Calculated properties

Sr2Cu3InGe4 (P-4m2) was studied in LDA, where its density of states within about 0.4 eV of the Fermi level equals 0.320 states/eV per atom.

Sc5As2Se2 (Cmce) was studied in PBEsol, where its density of states within about 0.4 eV of the Fermi level equals 0.728 states/eV per atom.

P substituting for Se (6-fold site) in Bi3Se4 (R-3m) (1 in 16) was studied in r2SCAN+D3(BJ), where its density of states within about 0.4 eV of the Fermi level equals 0.323 states/eV per atom.

Ti3Pb (Cmcm) was studied in HSE06, where its density of states within about 0.4 eV of the Fermi level equals 0.780 states/eV per atom.

LuWO4 (C2/c) was studied in r²SCAN, where its density of states within about 0.4 eV of the Fermi level equals 0.443 states/eV per atom.

Hf3Se4Te2 (C2/m) was studied in rVV10, where its density of states within about 0.4 eV of the Fermi level equals 0.172 states/eV per atom.

Within PBEsol, Ni3In7 (Im-3m) is found to have a density of states within about 0.4 eV of the Fermi level of 0.289 states/eV per atom.

Cd6S5Se (P2/m) was studied in PBEsol, where its density of states within about 0.4 eV of the Fermi level equals 0.202 states/eV per atom.

Ru3Ir2Cu2Al3 (P-1) was studied in r²SCAN, where its density of states within about 0.4 eV of the Fermi level equals 0.847 states/eV per atom.

Ti5Si (Cmmm) was studied in PBEsol (remark: doubtful: it relaxed to a cell whose proportions differ from the given one's by over 8%), where its density of states within about 0.4 eV of the Fermi level equals 1.327 states/eV per atom.

Within r²SCAN, Na_Ca in CaNbO3 (R3c) (site fraction 1/6) is found to have a density of states within about 0.4 eV of the Fermi level of 0.287 states/eV per atom.

CaEuFe4Si4 (Cmmm) was studied in PBEsol+U+SOC, where its density of states within about 0.4 eV of the Fermi level equals 1.031 states/eV per atom, its largest spin moment on one atom equals 6.586 μB and its largest orbital moment on one atom, in size equals 0.148 μB.

Ni2Al5 (C2/c) was studied in LDA, where its density of states within about 0.4 eV of the Fermi level equals 0.301 states/eV per atom.

MnAl (Pm-3m) was studied in OFR2, where its density of states within about 0.4 eV of the Fermi level equals 0.925 states/eV per atom, its spin polarisation near the Fermi level equals -71.25 % and its largest spin moment on one atom equals 1.934 μB. Measurements on MnAl (τ, P4/mmm) find an ordered moment of 1.94 μB (for Mn).

Neutral V_Sb (next to 1 B) in In4BSb5 (Cm) (periodic cell with 30 atoms) was studied in LDA, where its density of states within about 0.4 eV of the Fermi level equals 0.207 states/eV per atom.

Within HSE06, neutral Ga_Al in Hf2Ga2Al (Fdd2) (periodic cell with 30 atoms) is found to have a density of states within about 0.4 eV of the Fermi level of 0.383 states/eV per atom.